Computed values

We ran r2SCAN meta-GGA on Na6Mn5S8 (sodium manganese sulfide) (C2) and found that its V/N is 23.1 A^3/atom. We ran HSE06 hybrid DFT on Cs2KZn3As3 (cesium potassium zinc arsenide) (P63/mcm) and found that its computed minimum direct band gap is 1.12 eV. When Gd3MnI3 (gadolinium manganese iodide) (P21/m) is calculated with DFT (PBE), the crystallographic density D_x is 6.36 g/cm3, the signed distance to the hull of all other phases (positive above) is 10 meV per atom, the energy of cohesion is 3.56 eV per atom and the DOS at the Fermi level is 0.82 per eV per atom. When intermetallic YPd5Al2 (I4/mmm) is calculated with r2SCAN meta-GGA, the crystallographic density D_x is 8.92 g/cm3, the signed distance to the hull of all other phases (positive above) is -53 meV per atom, the energy of cohesion is 4.93 eV per atom and the DOS at the Fermi level is 0.24 per eV per atom. We ran r2SCAN meta-GGA on LiGdCu2F8 (lithium gadolinium copper fluoride) (I422) (remark: the magnetic order is undecided) and found that its net spin moment is 0.42 μ_B/atom. When CrCO3 (P21/m) is calculated with r²SCAN+U, the maximum on-site magnetic moment is 3.15 Bohr magnetons, the volume magnetization μ_0M is 0.00 T and the energy advantage of parallel spin alignment over the best alternative arrangement is -12 meV per magnetic atom. We ran r2SCAN meta-GGA on Zn3CrTe4 (zinc chromium telluride) (I213) and found that its maximum on-site magnetic moment is 3.68 Bohr magnetons, its volume magnetization μ_0M is 0.20 T, its Fermi-level spin polarization magnitude is 100 % and its energy advantage of parallel spin alignment over the best alternative arrangement is 57 meV per magnetic atom. When ThNTe2 (Cmcm) is calculated with r²SCAN+rVV10, the V/N is 26.2 A^3/atom. When intermetallic SrCaGa3Al (P3m1) is calculated with r2SCAN meta-GGA, the V/N is 23.1 A^3/atom. We ran r2SCAN meta-GGA on chalcopyrite CuBS2 and found that its V/N is 14.1 A^3/atom. We ran r2SCAN meta-GGA on Ni(CN)Cl (Cmce) and found that its V/N is 15.8 A^3/atom. We ran PBE0 on LiYbAlF6 (P-31c) and found that its V/N is 12.2 A^3/atom. When intermetallic CoBe2 (Cmcm) is calculated with r2SCAN meta-GGA, the net spin moment is 0.00 μ_B/atom. We ran r2SCAN meta-GGA on intermetallic Sc2Hf2Os2Cu (I4mm) and found that its E_form is -0.46 eV per atom. When Li2ZnSiO4 (C2221) is calculated with r2SCAN meta-GGA, the high-frequency dielectric constant ε_∞ (r2SCAN) is 2.78. When intermetallic Lu2MnPt2 (Cmmm) is calculated with r2SCAN meta-GGA, the V/N is 21.2 A^3/atom. We ran r2SCAN meta-GGA on V4SeS3 (Cmcm) and found that its E_form is -1.24 eV per atom. We ran r2SCAN meta-GGA on CeFeRuB6 (cerium iron ruthenium boride) (Imm2) and found that its V/N is 9.4 A^3/atom. When KVCl3 (potassium vanadium chloride) (P63/mmc) is calculated with r2SCAN meta-GGA, the E_form is -1.95 eV per atom. Experimentally, KVCl3 (phase not stated) has a formation enthalpy of -235.1 kcal/mol. When Na2SBr6 (R-3) is calculated with HSE06 hybrid DFT, the computed minimum direct band gap is 2.86 eV. When Na2YSbS4 (P2/m) is calculated with r2SCAN meta-GGA, the E_form is -1.45 eV per atom. We ran r2SCAN meta-GGA on Tb3AuO6 (terbium gold oxide) (P-1) and found that its V/N is 13.7 A^3/atom. When SrCaBi (I4/mmm) is calculated with r2SCAN meta-GGA, the V/N is 36.1 A^3/atom. We ran DFT (PBE) on cubic spinel Zn2GeO4 (Fd-3m) and found that its rigidity modulus is 63 GPa and its E-modulus is 167 GPa.